single Sr atom on S-deficient freestanding monolayer 1H-MoS2, two neighbouring S atoms removed from the top surface
functional: RPBE on r2SCAN+rVV10 geometries
remark: not checked against measurements
barrier to pass through the sheet from where it lands (from above): 8.10 eV
barrier to pass through the sheet from where it lands (from below): 7.21 eV

gaseous AlH2(NHtBu), name: (tert-butylamido)dihydridoaluminium
functional: PBE0-D3(BJ)//ωB97X-D3(BJ)
vertical ionization energy: 8.72 eV

the reaction RuF* → Ru* + F* on Al-terminated RuAl(100)
functional: rev-vdW-DF2
remark: an earlier saddle may be higher
Ru-F distance in the transition state (breaking bond): 3.14 Å
magnitude of the transition state's imaginary frequency (rigid slab): 80 cm-1
net Bader charge on the adsorbate in the transition state: -2.79 e
zero-point correction to the forward barrier: -0.01 eV

non-crystalline In–Ga–Zn oxide with [In]:[Ga]:[Zn] = 2:1:1, Zn atom (bonded to 3 O; to 4 O without the defect; 1.54 Å from the defect) at an O vacancy (charge 0; the missing O was bonded to 2 Ga and 1 Zn; nearest metals Zn at 1.5 Å, Ga at 1.6 Å, Ga at 2.3 Å, Ga at 2.5 Å and Ga at 3.4 Å)
functional: HSE06 on r2SCAN geometries
remark: such values missed their lab check; a learned potential made the glass
quadrupole coupling C_Q of ⁶⁷Zn: -8.1 MHz

model SiOCH: methylated a-SiO2, 2.8 Si-CH3 nm⁻², 1.4 OH nm⁻², reaction OH* + MeSO3H → O3SMe* + H2O (MeSO3H = methanesulfonic acid), 1.45 nm² periodic slab, gas held at 10 Pa
functional: transition-state theory on HSE06-D3(BJ)//r2SCAN+rVV10
remark: r2SCAN+rVV10 missed its lab check on sticking probabilities; a higher saddle may lie on the way; a lower path may exist; one patch of a glass that a learned potential made; the saddle covers only part of the step; the slab may have a lower form
Arrhenius activation energy of the reaction from the adsorbed state (250 °C): 1.05 eV
log10 of the rate constant of the reaction from the adsorbed state in s⁻¹ (250 °C): 2.2
log10 of the reverse rate constant in s⁻¹ (250 °C): 3.8
log10 of the reaction probability per collision (250 °C): -6.3

non-crystalline In–Ga–Zn oxide with [In]:[Ga]:[Zn] = 1:1:2, Ga atom (bonded to 4 O at 1.80 to 1.92 Å) (the higher in coupling of 2 such), defect-free, melt-quenched sample 2
functional: HSE06 on r2SCAN geometries
remark: such values missed their lab check; a learned potential made the glass
quadrupole coupling C_Q of ⁷¹Ga: 24.5 MHz

gas-phase reaction SiH3(NHiPr) → SiH2 + iPrNH2
functional: transition-state theory on PBE0-D3(BJ)
remark: not checked against measurements; the saddle lies below the separated products
log10 of the high-pressure rate constant in s⁻¹ (200 °C): -17.2
log10 of the high-pressure rate constant in s⁻¹ (300 °C): -11.9
log10 of the high-pressure rate constant in s⁻¹ (400 °C): -8.1

amorphous InGaZnO4 with a low mass density of 5.53 g cm⁻³, In atom (bonded to 5 O and 1 H; to 6 O without the defect; 1.99 Å from the defect) at an O vacancy holding one H (charge -1; as H on metal; the missing O was bonded to 3 In and 1 Ga; nearest metals Ga at 2.0 Å, In at 2.2 Å, In at 2.3 Å, In at 2.7 Å and In at 3.0 Å)
functional: HSE06 on r2SCAN geometries
remark: such values missed their lab check, which had only other elements; a learned potential made the glass; metals trap two of the electrons, and in HSE06 such forms are almost never as stable as charge +1
quadrupole coupling C_Q of ¹¹⁵In: 110 MHz